With r²SCAN, we obtain for PdRhO4 [P2_1/c, no. 14] a bulk modulus of 217 GPa.
Calculations on ScHfN2 [P4/mmm, no. 123] with r²SCAN yield a bulk modulus of 252 GPa.
With r²SCAN, we obtain for TiIr4Zn2Ge [P4/mmm, no. 123] a bulk modulus of 243 GPa.
Calculations on C10H18CoN2O8 [P2_1/c, no. 14] with r2SCAN+rVV10 yield a bulk modulus of 21 GPa.
With r2SCAN+rVV10, we obtain for Cd3Tl2Sb3 [C2/m] a bulk modulus of 43 GPa.
Calculations on Y2Ge2Bi [P4/mbm] with r²SCAN yield a bulk modulus of 73 GPa.
Calculations on La5C2Cl9 [P-1] with r²SCAN yield a bulk modulus of 38 GPa.
Calculations on BaSr2Sb2 [P-3m1] with r2SCAN+rVV10 yield a bulk modulus of 27 GPa.
With r²SCAN, we obtain for La3Co4Ni2 [C2/m, no. 12] a bulk modulus of 85 GPa.
With r²SCAN, we obtain for La2Y3Pd2 [C2/m, no. 12] a bulk modulus of 48 GPa.
With r²SCAN, we obtain for La3AuO6 [P2/m] a bulk modulus of 122 GPa.
Calculations on YCo2Zn5 [Immm, no. 71] with r²SCAN yield a bulk modulus of 89 GPa.